Simulation summary

Calculations on LuScMn4C4 (space group F222) with MACE-MPA-0 (machine-learned potential) (remark: doubtful: the cell and its end members may not have kept one structure) yield a ΔH_mix relative to ScMn2C2 (Fddd) and LuMn2C2 (Fddd) of 5.178 meV per atom.